crystal; symmetry; case; functional; remark; result
La2Mg6SiGe; Amm2; -; PET-OMat-S (machine-learned potential); -; formation energy -0.31 eV per atom
Hg3S5Se3Zn5; No. 156; -; LDA; doubtful: it includes the strain energy of another functional's geometry; formation energy -0.55 eV per atom
Ti8Ir3Ag; P4/mmm; -; PBEsol; -; density of states within about 0.4 eV of the Fermi level 0.566 states/eV per atom
Co3Nb4; No. 191; -; r2SCAN; -; "elastic constant C33 426.6 GPa; elastic constant C44 82.02 GPa; Poisson's ratio (Hill average) 0.279; longitudinal speed of sound in a polycrystal 6.420 km/s; transverse speed of sound in a polycrystal 3.552 km/s; elastic Debye temperature 484.2 K"
WC-type MoN; -; -; PBEsol; -; "elastic constant C13 240.8 GPa; elastic constant C33 782.2 GPa; elastic constant C44 133.6 GPa; Poisson's ratio (Hill average) 0.289; longitudinal speed of sound in a polycrystal 8.253 km/s; transverse speed of sound in a polycrystal 4.498 km/s"
CO2-III; Cmce; -2.4% uniaxial strain along [100]; GLLB-SC; -; mean electron effective mass 0.75 electron masses
half-Heusler TiPtGe; F-43m; +1.5% uniaxial strain along [110]; HSE06; -; "calculated smallest direct gap 2.502 eV; hole mass (harmonic mean over directions) 0.594 m_e; energy relative to the unstrained cell 2.447 meV/atom; uniaxial stress, positive in tension 3.037 GPa"
Co4Ir2MoW; No. 38; -0.5% equibiaxial strain in (001); MACE-MPA-0 (machine-learned potential); -; "energy relative to the unstrained cell 1.173 meV/atom; mean in-plane stress, positive in tension -2.967 GPa"